When the (110) surface of AlN (space group F-43m) (4.7 Å film) is calculated with SCAN, the electron affinity χ is 3.4 eV. Experiment gives AlN (P63mc) an electron affinity of 1.9 eV.
When a sheet of ordered Zn₀.₂₅Cd₀.₇₅Se (space group I-42m, #121) (3 ML) is calculated with rVV10, the electron affinity χ is 4.9 eV.
When the (100) surface of In3NPAs (space group Imm2) (4.0 Å film) is calculated with DFT (PBEsol), the electron affinity χ is 4.4 eV.
We ran DFT-LDA on the (11-20) facet of hexagonal yttrium oxide sulfide (space group P-3m1, #164) (5.6 Å thick) and found that its electron affinity χ is 2.5 eV.
When the (001) surface of rutile SnO2 (space group P42/mnm) (8.0 Å film) is calculated with PBE0@PBE, the electron affinity χ is 5.3 eV. In experiments on SnO2 (P42/mnm), the electron affinity is 4.3 eV.
When the (001) facet of ordered Ge₀.₅Si₀.₅O₂ (space group P-42₁m, #113) (11.2 Å thick) is calculated with r2SCAN meta-GGA, the electron affinity χ is 5.3 eV.
We ran RPBE on the (010) facet of Hf1 O4 Sn1 (space group P2₁/m, #11) (3.5 Å thick) and found that its electron affinity χ is 4.6 eV.
We ran DFT (PBE) on the (110) facet of 3C-carborundum (10.9 Å slab, dangling bonds saturated with H) and found that its electron affinity χ is 3.3 eV.